PBEsol (partly with r2SCAN force constants) + T-matrix and Boltzmann transport gives Cr substituting for Ga (CrGa) in IGZO [R3m] (ordered model, charge +1, 2 unpaired electrons, no free-carrier scattering, 1e20 defects/cm³) (remark: the same calculation in r2SCAN missed its lab check on dopants that give free carriers; the defect's scattering is probably a little low; leaves out scattering by the defect's spin or reorientation; the real, disordered material conducts heat much less well) a mean phonon-defect scattering rate (0.5 THz) of 0.0061 ns⁻¹, a mean phonon-defect scattering rate (1 THz) of 0.077 ns⁻¹, a mean phonon-defect scattering rate (1.5 THz) of 0.34 ns⁻¹, a mean phonon-defect scattering rate (2 THz) of 1.4 ns⁻¹, a mean phonon-defect scattering rate (3 THz) of 15 ns⁻¹ and a mean phonon-defect scattering rate (4 THz) of 13 ns⁻¹.
DFT-HSE06 predicts that Ga substituting for Hf (GaHf) in hafnium zirconate [Pc] (polar orthorhombic phase, Hf and Zr in alternate (001) planes, charge +1, spin 1, about C1 symmetry) (remark: a lower, rearranged state exists) has a net spin on all the Ga atoms of -0.01 electrons, a net spin on all the Hf atoms of -0.03 electrons, a net spin on all the O atoms of 2.07 electrons and a net spin on all the Zr atoms of -0.03 electrons.
PBEsol + transition-state theory with r2SCAN vibrations predicts that Rh2Si [Pnma] (0.2 at.% excess Rh) (remark: the same calculation in r2SCAN missed its lab check on diffusion in compounds; a lower path may exist) has a Arrhenius activation energy at 300 °C of the net-transport (not tracer) diffusivity of whole formula units (along c) of 3.68 eV, a log10 of the net-transport (not tracer) diffusivity of whole formula units in cm²/s at 100 °C (along c) of -51.4, a log10 of the net-transport (not tracer) diffusivity of whole formula units in cm²/s at 300 °C (along c) of -34.3 and a log10 of the net-transport (not tracer) diffusivity of whole formula units in cm²/s at 400 °C (along c) of -29.5.
B3LYP-D4/C-PCM gives the second transition state in the aqueous oxidation of the Ga-Sb bond of Ga(OH)2(H2O)-SbH2 (a cluster model of GaSb) by H2O2 (3 further explicit waters, etchant at 1 mol/L, multistep oxidation; at this point: Ga-O forms, Sb-O forms, Ga-Sb breaks and O-O breaks) a Ga-Sb distance (bond to the leaving group) of 2.717 Å, a magnitude of the imaginary frequency of 535 cm-1, a Ga-O distance (forming bond) of 3.140 Å and an angle between the forming bond and the bond to the leaving group of 103 degrees.
HSE06 on r2SCAN geometries predicts that an In atom (bonded to 6 O; 2.54 Å from the defect) at interstitial H (charge -1; as a hydroxyl; nearest metals Ga at 2.5 Å, In at 2.5 Å, Ga at 2.6 Å, Ga at 3.0 Å and Ga at 3.0 Å) in amorphous multicomponent oxide with In, Ga and Zn cations in a mole ratio of 2:3:1 (remark: such values missed their lab check, which had only other elements; a learned potential made the glass; it may ionize in a larger cell; metals trap two of the electrons, and in HSE06 such forms are almost never as stable as charge +1) has a quadrupole coupling C_Q of ¹¹⁵In of 239 MHz.
PBE0-D3(BJ)//ωB97X-D3(BJ) predicts that the gas-phase dissociative electron attachment e⁻ + Ta(O)Me → TaO⁻ + CH3 (remark: not checked against measurements) has a thermochemical threshold energy at 0 K of 1.81 eV.
r2SCAN+rVV10 gives (cyclopentadienyl)trimethoxohafnium adsorbed on a full inhibitor layer of acetylacetone (enol) (bound by Hacac → C5H7O2* + ½ H2; 2.5 per nm²), less one molecule per cell, on bare Ru(0001) (1.57 nm² cell) (remark: not checked against measurements) a molecular adsorption energy (negative if bound) of -1.21 eV.
r2SCAN-D4/SMD//B3LYP-D4 gives the aqueous cleavage of the Ge-O bond of GeF3-OSiH3 (a cluster model of SiGe's oxide) by OH⁻ (3 further explicit waters, etchant at 1 mol/L, associative path) (remark: this method missed its lab check; rough, as its top isn't a saddle) a Gibbs energy barrier at 25 °C (largest rise from the reactants or any minimum reached first) of 35.6 kJ/mol and a log10 of the Eyring rate per bond in s⁻¹ (25 °C, 1 mol/L of etchant) of 6.6.